Calculated properties

RhCo$_{2}$Al$_{4}$ (space group R-3m), (11-20) surface plane, 10.2-Å-thick slab
functional: r²SCAN
surface formation energy: 2.01 J/m²

Y$_{3}$Ir$_{2}$AgIn$_{3}$ (space group P-62m), (10-10) surface plane, 6.6-Å-thick slab
functional: optB88-vdW
remark: doubtful: it includes the strain energy of another functional's geometry
surface formation energy: 1.44 J/m²

ZrInSn (space group Cmcm), (001) surface, 6.2 Å film
functional: GGA-PBEsol
surface formation energy: 1.31 J/m²

WInO$_{4}$ (space group P2$_{1}$/c), (010) surface plane, 7.2-Å-thick slab
functional: r²SCAN
surface formation energy: 1.04 J/m²

Fe2Ni5 (space group R-3m), (11-20) surface, 4.9 Å film
functional: r²SCAN
surface formation energy: 2.42 J/m²

HfIr$_{2}$In (space group I4/mmm), (100) surface plane, 6.4-Å-thick slab
functional: PET-MAD-S 1.6 (machine-learned potential)
surface formation energy: 2.07 J/m²

Pt3Ag7 (space group Pmm2), (110) surface, 4.6 Å film
functional: PET-OMAD-S (machine-learned potential)
surface formation energy: 1.18 J/m²

CrIr (space group P4/mmm), (101) surface plane, 6.4-Å-thick slab
functional: SevenNet-0 (machine-learned potential)
surface formation energy: 1.84 J/m²

IrCo$_{3}$ (space group P-6m2), (11-20) surface plane, 6.4-Å-thick slab
functional: r²SCAN
remark: doubtful: it includes the strain energy of another functional's geometry
surface formation energy: 2.50 J/m²

LuAu3 (space group Pmmn), (100) surface, 9.8 Å film
functional: HSE
remark: doubtful: it includes the strain energy of another functional's geometry
surface formation energy: 1.04 J/m²

Ag$_{5}$Al$_{2}$ (space group R-3m), (10-11) surface plane, 12.5-Å-thick slab
functional: GGA-PBEsol
surface formation energy: 1.12 J/m²

IrPt (space group I41/amd), (001) surface, 3.9 Å film
functional: GGA-PBEsol
surface formation energy: 2.71 J/m²

SrCa$_{3}$Rh (space group P-1), (001) surface plane, 21.1-Å-thick slab
functional: r2SCAN+SOC
surface formation energy: 0.48 J/m²

InGaTe (space group P3m1), (11-20) surface, 8.3 Å film
functional: GGA-PBEsol
surface formation energy: 0.39 J/m²

AgSnBi (space group I4mm), (110) surface plane, 11.9-Å-thick slab
functional: r2SCAN+D3(BJ)-ATM
surface formation energy: 0.43 J/m²

NiBi$_{2}$ (space group Pa-3), (001) surface plane, 9.7-Å-thick slab
functional: r²SCAN
surface formation energy: 0.36 J/m²

YSc$_{2}$S$_{3}$ (space group P-3m1), (11-20) surface plane, 7.4-Å-thick slab
functional: MACE-MPA-0 (machine-learned potential)
surface formation energy: 0.86 J/m²

TiCo (space group Pnma), (100) surface, 5.2 Å film
functional: MACE-MPA-0 (machine-learned potential)
surface formation energy: 2.26 J/m²

Au$_{6}$Ag$_{5}$Cu (space group Immm), (001) surface plane, 6.1-Å-thick slab
functional: r²SCAN
surface formation energy: 1.05 J/m²

Zr3IrRh2Zn3 (space group P-62m), (10-10) surface, 6.3 Å film
functional: r²SCAN
surface formation energy: 1.97 J/m²

MgHfSn$_{2}$ (space group R-3m), (10-10) surface plane, 4.8-Å-thick slab
functional: r²SCAN
surface formation energy: 0.78 J/m²

cubic Pu$_{3}$Ga, (311) surface plane, 6.7-Å-thick slab
functional: GGA-PBEsol
remark: not the ground state
surface formation energy: 1.47 J/m²

La$_{2}$TaN$_{3}$O (space group Immm), (100) surface plane, 7.9-Å-thick slab
functional: MACE-MPA-0 (machine-learned potential)
surface formation energy: 0.97 J/m²

Rb$_{2}$NaRhCl$_{6}$ (space group P-3m1), (10-10) surface plane, 12.0-Å-thick slab
functional: GGA-PBEsol
surface formation energy: 0.10 J/m²

Ti$_{6}$MoCo$_{5}$ (space group Immm), (001) surface plane, 6.3-Å-thick slab
functional: EAM (force field)
surface formation energy: 1.63 J/m²

Ga$_{4}$AlP$_{3}$Sb$_{2}$ (space group Cm), (010) surface plane, 6.1-Å-thick slab
functional: GGA-PBEsol
surface formation energy: 0.73 J/m²

VMoAs$_{4}$ (space group Cm), (010) surface plane, 4.9-Å-thick slab
functional: PET-OMat-S (machine-learned potential)
surface formation energy: 1.32 J/m²

AuCu$_{2}$NiSn$_{2}$ (space group C2/m), (100) surface plane, 6.5-Å-thick slab
functional: HSE03
remark: doubtful: it includes the strain energy of another functional's geometry
surface formation energy: 0.84 J/m²

MgPb$_{2}$SSe$_{2}$ (space group Imm2), (010) surface plane, 5.9-Å-thick slab
functional: r²SCAN
surface formation energy: 0.14 J/m²

CaLa$_{2}$Zn (space group Immm), (001) surface plane, 6.1-Å-thick slab
functional: N12
surface formation energy: 1.00 J/m²

Pt$_{7}$Cu$_{4}$ (space group P-1), (010) surface plane, 4.6-Å-thick slab
functional: r²SCAN
surface formation energy: 2.03 J/m²

HfFeGe (space group P4/nmm), (001) surface plane, 12.4-Å-thick slab
functional: N12
remark: doubtful: it includes the strain energy of another functional's geometry
surface formation energy: 1.28 J/m²